terbium tungsten boride (TbWB$_4$) [Pbam, No. 55] | DFT-r2SCAN | square root of the a-axis mean-square displacement of Tb at 298 K 0.051 angstrom | root mean square displacement (RMSD) of Tb along the crystallographic b axis at 298 K 0.051 angstrom | Tb c-axis RMS displacement at 298 K 0.050 angstrom | square root of the a-axis mean-square displacement of W at 298 K 0.042 angstrom | root mean square displacement (RMSD) of W along the crystallographic b axis at 298 K 0.041 angstrom | W c-axis RMS displacement at 298 K 0.042 angstrom
V$_3$GeC [Cmcm, No. 63] | DFT-r2SCAN | square root of the a-axis mean-square displacement of C at 298 K 0.062 angstrom | root mean square displacement (RMSD) of C along the crystallographic b axis at 298 K 0.066 angstrom | C c-axis RMS displacement at 298 K 0.063 angstrom
Cu$_2$ZnGeSe$_2$S$_2$ [Pmn2$_1$, No. 31] | DFT-r2SCAN | square root of the a-axis mean-square displacement of Cu at 298 K 0.118 angstrom | root mean square displacement (RMSD) of Cu along the crystallographic b axis at 298 K 0.127 angstrom | Cu c-axis RMS displacement at 298 K 0.118 angstrom | square root of the a-axis mean-square displacement of Zn at 298 K 0.111 angstrom | root mean square displacement (RMSD) of Zn along the crystallographic b axis at 298 K 0.111 angstrom | Zn c-axis RMS displacement at 298 K 0.106 angstrom
NASICON-type AgZr$_2$(PO$_4$)$_3$ | DFT-r2SCAN | O c-axis RMS displacement at 298 K 0.117 angstrom | r.m.s. amplitude of thermal vibration of O transverse to the c-axis at T = 298 K 0.116 angstrom
ZnIn2Se4 [I-4] | r²SCAN+rVV10 | Zn c-axis RMS displacement at 298 K 0.124 angstrom | r.m.s. amplitude of thermal vibration of Zn transverse to the c-axis at T = 298 K 0.120 angstrom | In c-axis RMS displacement at 298 K 0.111 angstrom | r.m.s. amplitude of thermal vibration of In transverse to the c-axis at T = 298 K 0.115 angstrom | Se c-axis RMS displacement at 298 K 0.111 angstrom | r.m.s. amplitude of thermal vibration of Se transverse to the c-axis at T = 298 K 0.110 angstrom
calcium phosphide (CaP) [P$\bar{6}$2m, No. 189] | DFT-r2SCAN | Ca c-axis RMS displacement at 298 K 0.091 angstrom | r.m.s. amplitude of thermal vibration of Ca transverse to the c-axis at T = 298 K 0.090 angstrom | P c-axis RMS displacement at 298 K 0.085 angstrom | r.m.s. amplitude of thermal vibration of P transverse to the c-axis at T = 298 K 0.091 angstrom
zinc tungsten oxide (ZnWO$_4$) [P2/c, No. 13] | DFT-r2SCAN | square root of the a-axis mean-square displacement of O at 298 K 0.082 angstrom | root mean square displacement (RMSD) of O along the crystallographic b axis at 298 K 0.086 angstrom | O c-axis RMS displacement at 298 K 0.082 angstrom
Na$_6$Mg(SO$_4$)$_4$ [P2$_1$/c, No. 14] | DFT-r2SCAN | square root of the a-axis mean-square displacement of Na at 298 K 0.140 angstrom | root mean square displacement (RMSD) of Na along the crystallographic b axis at 298 K 0.124 angstrom | Na c-axis RMS displacement at 298 K 0.145 angstrom | square root of the a-axis mean-square displacement of Mg at 298 K 0.098 angstrom | root mean square displacement (RMSD) of Mg along the crystallographic b axis at 298 K 0.086 angstrom | Mg c-axis RMS displacement at 298 K 0.092 angstrom